Computed values

| Formula | System | Theory | Remark | Share of the conduction band edge on F [%] | Spin splitting of the conduction band edge (minority minus majority) [eV] |
|---|---|---|---|---|---|
| 2H-WS₂ (P63/mmc) with 6.25% of the S atoms replaced by F (2.3×10²¹ cm⁻³) | bulk layered material, dopants in the neutral charge state, periodically repeated, pristine-host r2SCAN+rVV10 cell, Cs (m) point symmetry at the dopant site, without SOC | HSE06 on r2SCAN+rVV10 geometries | not checked against measurements; another form is close in energy, and other methods may prefer it | 2.0 | -0.042 |